{"compound": "MoWN2", "space_group": "P-6m2", "system": "3 + 3 superlattice", "method": "SevenNet-l3i5 (machine-learned potential)", "average volume per atom [A^3/atom]": 10.4}
{"compound": "PbAt2", "system": "sheet, two layers, turned 180°, At over At", "method": "GGA-PBEsol", "ionization potential (IP) [eV]": 5.73}